Simulation summary

compound & symmetry & functional & result & expt. \\
\hline
Sr7Ir4O19 & P-1 & r2SCAN shifted to the HSE06 gap & refractive index at long wavelengths 2.62; electronic permittivity 6.89; refractive index at 589 nm 3.54; birefringence at long wavelengths 0.145; birefringence at 589 nm 0.984; onset of direct absorption at 1 per μm 1.92 eV & - \\
cesium titanium phosphide (Cs₂TiP₂) & Ibam, orthorhombic & r2SCAN+rVV10 shifted to the HSE06 gap & refractive index at long wavelengths 2.72; electronic permittivity 7.40; refractive index at 589 nm 2.62; birefringence at long wavelengths 1.041; birefringence at 589 nm 0.993; onset of direct absorption at 1 per μm 0.99 eV & - \\
ordered GeTe₀.₅S₀.₅ & P2₁/m, monoclinic & r2SCAN shifted to the HSE06 gap & refractive index at long wavelengths 4.63; electronic permittivity 21.5; refractive index at 589 nm 3.93; birefringence at long wavelengths 1.530; birefringence at 589 nm 3.307; onset of direct absorption at 1 per μm 1.18 eV & - \\
thallium bismuth sulfide (TlBiS₂) & R-3m, rhombohedral & r2SCAN+rVV10 shifted to the HSE06 gap & refractive index at long wavelengths 3.60; electronic permittivity 13.0; refractive index at 589 nm 4.39; birefringence at long wavelengths 0.062; birefringence at 589 nm 0.249; onset of direct absorption at 1 per μm 1.17 eV & - \\
barium copper aluminum fluoride (Ba₃Cu₂Al₂F₁₆) & P2₁, monoclinic & r2SCAN shifted to the HSE06 gap & refractive index at long wavelengths 1.47; electronic permittivity 2.16; refractive index at 589 nm 1.48; birefringence at long wavelengths 0.017; birefringence at 589 nm 0.018; Abbe number 110 & - \\
ZnSb2H4F16 & P-1 & r2SCAN+rVV10 shifted to the HSE06 gap & refractive index at long wavelengths 1.44; electronic permittivity 2.06; refractive index at 589 nm 1.44; birefringence at long wavelengths 0.033; birefringence at 589 nm 0.034; Abbe number 90 & - \\
AuInZrS3 & Cmcm & r2SCAN shifted to the HSE06 gap & refractive index at long wavelengths 4.13; electronic permittivity 17.1; refractive index at 589 nm 3.31; birefringence at long wavelengths 0.764; birefringence at 589 nm 0.396; onset of direct absorption at 1 per μm 0.87 eV & - \\
La₂PrNdO₄Se₃ & Amm2, orthorhombic & r2SCAN shifted to the HSE06 gap & refractive index at long wavelengths 2.61; electronic permittivity 6.80; refractive index at 589 nm 3.14; birefringence at long wavelengths 0.966; birefringence at 589 nm 1.998; onset of direct absorption at 1 per μm 2.39 eV & - \\
BiGa2SbO8 & Cmmm & r2SCAN shifted to the HSE06 gap & refractive index at long wavelengths 2.13; electronic permittivity 4.53; refractive index at 589 nm 2.26; birefringence at long wavelengths 0.167; birefringence at 589 nm 0.170; onset of direct absorption at 1 per μm 2.32 eV & - \\
ordered Ba₀.₂Ca₀.₈Te & C2/m, monoclinic & r2SCAN shifted to the HSE06 gap+SOC & refractive index at long wavelengths 2.42; electronic permittivity 5.86; refractive index at 589 nm 2.62; birefringence at long wavelengths 0.006; birefringence at 589 nm 0.010; onset of direct absorption at 1 per μm 2.85 eV & - \\
Rb₂PaPo₃ & C2/m, monoclinic & r2SCAN+rVV10 shifted to the HSE06 gap & refractive index at long wavelengths 2.32; electronic permittivity 5.37; refractive index at 589 nm 2.47; birefringence at long wavelengths 0.108; birefringence at 589 nm 0.154; onset of direct absorption at 1 per μm 2.96 eV & - \\
C4H17N8O4PS2 & P-1 & r2SCAN+rVV10 shifted to the HSE06 gap & refractive index at long wavelengths 1.75; electronic permittivity 3.05; refractive index at 589 nm 1.78; birefringence at long wavelengths 0.189; birefringence at 589 nm 0.210; Abbe number 28 & - \\
cobalt manganese oxide (CoMnO₄) & P-1, triclinic & r2SCAN+U shifted to the HSE06 gap & refractive index at long wavelengths 3.19; electronic permittivity 10.2; refractive index at 589 nm 4.04; birefringence at long wavelengths 0.568; birefringence at 589 nm 1.132; onset of direct absorption at 1 per μm 1.89 eV & - \\
CoSF & P2/m, monoclinic & r2SCAN shifted to the HSE06 gap & refractive index at long wavelengths 2.54; electronic permittivity 6.46; refractive index at 589 nm 2.83; birefringence at long wavelengths 0.561; birefringence at 589 nm 0.822; onset of direct absorption at 1 per μm 2.42 eV & - \\
strontium aluminum oxide (SrAl₄O₇) & Pmn2₁, orthorhombic & r2SCAN shifted to the HSE06 gap & refractive index at long wavelengths 1.61; electronic permittivity 2.58; refractive index at 589 nm 1.62; birefringence at long wavelengths 0.006; birefringence at 589 nm 0.006; Abbe number 60 & SrAl4O7 (C2/c): refractive index = 1.64 (at 589 nm, greatest principal value) \\
cesium europium chromium oxide (CsEuCr₂O₈) & P-3m1, trigonal & r2SCAN shifted to the HSE06 gap & refractive index at long wavelengths 1.79; electronic permittivity 3.21; refractive index at 589 nm 1.84; birefringence at long wavelengths 0.009; birefringence at 589 nm 0.002; Abbe number 20 & - \\
C₂₆H₂₂Br₂N₂O₄ & P-1, triclinic & r2SCAN+rVV10 shifted to the HSE06 gap & refractive index at long wavelengths 1.80; electronic permittivity 3.25; refractive index at 589 nm 1.85; birefringence at long wavelengths 0.467; birefringence at 589 nm 0.527; Abbe number 22 & - \\
C₁₂H₈AgN₂O₄ & P2₁/c, monoclinic & r2SCAN+rVV10 shifted to the HSE06 gap & refractive index at long wavelengths 1.89; electronic permittivity 3.56; refractive index at 589 nm 2.11; birefringence at long wavelengths 0.319; birefringence at 589 nm 0.619; onset of direct absorption at 1 per μm 2.30 eV & - \\
BaNiScSe3 & P-1 & r2SCAN+rVV10 shifted to the HSE06 gap & refractive index at long wavelengths 2.85; electronic permittivity 8.10; refractive index at 589 nm 2.86; birefringence at long wavelengths 0.459; birefringence at 589 nm 0.700; onset of direct absorption at 1 per μm 1.31 eV & - \\
lithium yttrium neptunium sulfide (Li₂Y₂NpS₆) & C2/m, monoclinic & r2SCAN shifted to the HSE06 gap & refractive index at long wavelengths 2.27; electronic permittivity 5.15; refractive index at 589 nm 2.37; birefringence at long wavelengths 0.146; birefringence at 589 nm 0.174; Abbe number 15 & - \\
RaSbO2At & Cmcm & r2SCAN+rVV10 shifted to the HSE06 gap & refractive index at long wavelengths 2.13; electronic permittivity 4.52; refractive index at 589 nm 2.20; birefringence at long wavelengths 0.078; birefringence at 589 nm 0.083; Abbe number 20 & - \\
Cs2NiIrO6 & P-3m1 & r2SCAN+U shifted to the HSE06 gap & refractive index at long wavelengths 2.27; electronic permittivity 5.15; refractive index at 589 nm 2.62; birefringence at long wavelengths 0.537; birefringence at 589 nm 0.775; onset of direct absorption at 1 per μm 2.23 eV & - \\
lithium calcium rhodium fluoride (LiCaRhF₆) & P-31c, trigonal & r2SCAN shifted to the HSE06 gap & refractive index at long wavelengths 1.55; electronic permittivity 2.41; refractive index at 589 nm 1.57; birefringence at long wavelengths 0.013; birefringence at 589 nm 0.014; Abbe number 59 & - \\
Hg3OCl2 & P-1 & r2SCAN+rVV10 shifted to the HSE06 gap & refractive index at long wavelengths 2.18; electronic permittivity 4.76; refractive index at 589 nm 2.32; birefringence at long wavelengths 0.401; birefringence at 589 nm 0.514; Abbe number 9.9 & - \\
ordered Cd₀.₈Zn₀.₂Te & R3m, rhombohedral & r2SCAN shifted to the HSE06 gap+SOC & refractive index at long wavelengths 2.70; electronic permittivity 7.30; refractive index at 589 nm 2.98; birefringence at long wavelengths 0.013; birefringence at 589 nm 0.011; onset of direct absorption at 1 per μm 1.47 eV & - \\
Cu2NiF8 & P21/c & r2SCAN+U shifted to the HSE06 gap & refractive index at long wavelengths 1.93; electronic permittivity 3.71; refractive index at 589 nm 2.20; birefringence at long wavelengths 0.533; birefringence at 589 nm 0.755; onset of direct absorption at 1 per μm 2.30 eV & - \\
KCaAsO₄ & Cmcm, orthorhombic & r2SCAN shifted to the HSE06 gap & refractive index at long wavelengths 1.67; electronic permittivity 2.78; refractive index at 589 nm 1.68; birefringence at long wavelengths 0.033; birefringence at 589 nm 0.034; Abbe number 56 & - \\
strontium titanium vanadium oxide (Sr₄Ti₃VO₁₂) & I4/mmm, tetragonal & r2SCAN+U shifted to the HSE06 gap & refractive index at long wavelengths 2.23; electronic permittivity 4.98; refractive index at 589 nm 2.33; onset of direct absorption at 1 per μm 2.89 eV; calculated onset above band gap 0.71 eV; onset of direct absorption at 10 per μm 3.68 eV & - \\
Co3O4 & Fd-3m & r2SCAN+U shifted to the HSE06 gap & refractive index at long wavelengths 2.41; electronic permittivity 5.79; refractive index at 589 nm 2.55; Abbe number 12; onset of direct absorption at 1 per μm 3.47 eV; calculated onset above band gap 0.07 eV & - \\
lithium plutonium oxide (Li₅PuO₆) & C2/m, monoclinic & r2SCAN shifted to the HSE06 gap & refractive index at long wavelengths 2.14; electronic permittivity 4.59; refractive index at 589 nm 2.25; birefringence at long wavelengths 0.014; birefringence at 589 nm 0.014; Abbe number 13 & - \\
Fe₅O₂F₈ & P2₁/c, monoclinic & r2SCAN+U shifted to the HSE06 gap & refractive index at long wavelengths 1.76; electronic permittivity 3.09; refractive index at 589 nm 1.83; birefringence at long wavelengths 0.184; birefringence at 589 nm 0.262; onset of direct absorption at 1 per μm 2.97 eV & - \\
orthorhombic Y₂Mo₃O₁₂ & Pbcn, orthorhombic & r2SCAN shifted to the HSE06 gap & refractive index at long wavelengths 1.76; electronic permittivity 3.10; refractive index at 589 nm 1.80; birefringence at long wavelengths 0.006; birefringence at 589 nm 0.007; Abbe number 29 & Y2Mo3O12 (phase not stated): refractive index = 2.031 (at 589 nm) \\